We ran HISS on a (100)-oriented surface of monoclinic ordered Rb0.2K0.8F (C2/m) (11.0 Å thick layer) (remark: doubtful: it includes the strain energy of another functional's geometry) and found that its surface energy is 0.56 J/m².
When a (11-20)-oriented surface of trigonal YCuS2 (P3m1) (7.7 Å thick layer) is calculated with HSE06 hybrid DFT, the electron affinity is 2.50 eV.
We ran HSE06 hybrid DFT on the (110) surface of Ta3Au (P4/mmm) (7.1 Å film) and found that its work function is 4.60 eV.
We ran HSE06 hybrid DFT on Cl replacing S in vysotskite (palladium monosulfide) (1 of 16 replaced) (remark: doubtful: it includes the strain energy of another functional's geometry) and found that its substitution energy is 0.74 eV.
We ran r2SCAN meta-GGA on trigonal Rb2LiRhH6 (P-3m1) and found that its formation energy is -0.47 eV per atom.
We ran r2SCAN meta-GGA on monoclinic MgZrTiO5 (C2/m) (remark: doubtful) and found that its hole mass (harmonic mean over directions) is 1.741 m_e.
We ran r2SCAN meta-GGA on Sn replacing Zn (4-fold site) in orthorhombic La2ScZn3Ga4 (C222) (1 of 9 replaced) and found that its density of states within about 0.4 eV of the Fermi level is 0.384 states/eV per atom.
When monoclinic TiCoNi2Si2 (P21/m) is calculated with DFT (PBEsol), the volume is 11.7 Å³ per atom.
We ran PET-OMat-S (machine-learned potential) on rhombohedral B4P2AsSb (R3m) and found that its shear modulus (Hill average) is 111.8 GPa, its Young's modulus (Hill average) is 260.6 GPa, its elastic constant C11 is 284.4 GPa, its elastic constant C12 is 55.76 GPa, its elastic constant C13 is 42.49 GPa and its elastic constant C33 is 318.4 GPa.
When Sn substituting for Sc (site 2 of 3) in Sc3InN4 (Pmmn) (1 in 12) is calculated with DFT (PBEsol), the substitution energy is 4.75 eV.
When a neutral vacancy on the Sc sublattice (site 1 of 3) in monoclinic Y2Sc3InN6 (Pm) (supercell size: 24 atoms, reference: pure elements) is calculated with DFT-LDA (remark: doubtful: it includes the strain energy of another functional's geometry), the formation energy is 9.37 eV.
We ran HSE06 hybrid DFT on Ba2GaSnAs (P21/m) (remark: doubtful: the gap is so narrow that the bands may be inverted) and found that its electron effective mass is 0.38 electron masses.